First-principles data

| formula | symmetry | theory | shear modulus [GPa] | Young's modulus [GPa] |
|---|---|---|---|---|
| ZnBe2N2 | Cmc2_1, no. 36 | r²SCAN | 24 | 66 |
| Ru4ZnSi3 | P4/nbm, no. 125 | r²SCAN | 117 | 305 |
| SrW2O6 | C2/m, no. 12 | r2SCAN+U | 40 | 105 |
| LiBO2 | I-42d | r²SCAN | 121 | 294 |
| BeHfSiO5 | P1, no. 1 | r²SCAN | 42 | 106 |
| MnPdO4 | Fdd2, no. 43 | r2SCAN+U | 117 | 298 |
| LiBaC12 | P6/mmm, no. 191 | r²SCAN | 104 | 254 |
| PdPo7O16 | C2, no. 5 | r²SCAN | 52 | 124 |
| AgZnGaS3 | Cm, no. 8 | r²SCAN | 26 | 70 |
| Li2Ir | P6/mmm | r2SCAN+rVV10 | 41 | 107 |
| CsInHf7O16 | P1 | r²SCAN | 44 | 119 |
| Zr4BeSiB6 | Pmm2 | r²SCAN | 190 | 437 |
| ZnIn2SnN4 | Pmn21 | r2SCAN+rVV10 | 61 | 161 |
| TlSbAsO6 | P312 | r2SCAN+rVV10 | 46 | 123 |
| GaSiAsSe | R3m, no. 160 | r2SCAN+D4 | 22 | 55 |
| Mg4HgCd4S9 | P3m1, no. 156 | r²SCAN | 18 | 49 |